DFT results

crystal; case; functional; remark; result
clean (100) surface of silicon with buckled dimers in a p(2×2) arrangement; one impact of a neutral 12 eV He atom, θ = 0° from the surface normal, impact parameter b = 1.79 Å (Si, top layer) and 0.84 Å (Si, depth 1.4 Å), T_slab = 0 K, depth = 0 at the topmost host atom, negative above; r2SCAN molecular dynamics; one trajectory, not a mean; "depth of the projectile at t = 18.8 fs 1.19 angstrom; depth of the projectile at t = 22.6 fs 1.40 angstrom; depth of the projectile at t = 28.7 fs 1.15 angstrom; depth of the projectile at t = 35.2 fs 0.28 angstrom; depth of the projectile at t = 41.9 fs -0.91 angstrom; depth of the projectile at t = 48.2 fs -2.10 angstrom"
bare Pt(111); one impact of a neutral 14.3 eV Xe atom, incident at 45° from the normal, on a line that passes 0.92 Å from Pt at the top and 1.05 Å from Pt at the top, slab at 0 K, depths below the host's highest atom, negative above it; r2SCAN molecular dynamics; one trajectory, not a mean; "depth of the projectile at t = 1.3 fs -4.40 angstrom; depth of the projectile at t = 16.5 fs -3.91 angstrom; depth of the projectile at t = 30.6 fs -3.45 angstrom; depth of the projectile at t = 44.8 fs -2.98 angstrom; depth of the projectile at t = 59 fs -2.53 angstrom; depth of the projectile at t = 73.6 fs -2.08 angstrom"
clean (100) surface of tungsten; one impact of a neutral 15 eV He atom, 0° off-normal, 0 K slab, initial line of flight 1.16 and 1.63 Å from two W atoms of the top layer, depth z positive into the slab from the outermost host atom; r2SCAN molecular dynamics; one trajectory, not a mean; depth of the projectile at t = 58.7 fs -3.40 angstrom